First-principles data

With PBE0, we obtain for a defect pair of an yttrium atom occupying an aluminum lattice site and a carbon atom occupying an aluminum lattice site in corundum (Al2O3) (remark: the host may rearrange around C_Al–Y_Al(+3)) a pairing energy (C_Al^+2 + Y_Al^+1 → (C_Al-Y_Al)^+3, positive = bound) of 0.48 eV.
With DD-RSH-CAM, we obtain for the arsenic vacancy in chalcopyrite MgSnAs2 a trap level E_t − E_v (+1/0) of 0.70 eV, a trap depth E_c − E_t (+1/0) of 0.76 eV, a trap level E_t − E_v (0/-1) of 0.99 eV and a trap depth E_c − E_t (0/-1) of 0.47 eV.
With r2SCAN, we obtain for a dilute Mg dopant in B2 HfRh (remark: it replaces Hf; with a chemical potential of -0.45 eV for the replaced atom) a solution energy relative to the elemental solute of -0.58 eV.
With r2SCAN with HSE06 band edges, we obtain for interstitial oxygen in triclinic CaGe2O5 (in the growth limit that most favours this defect) (remark: further charges may be stable) a formation energy E_f of the defect with charge 0 for a Fermi level at the top of the valence band of 2.83 eV, a formation energy E_f of the defect with charge -1 for a Fermi level at the top of the valence band of 5.61 eV and a formation energy E_f of the defect with charge -2 for a Fermi level at the top of the valence band of 8.60 eV.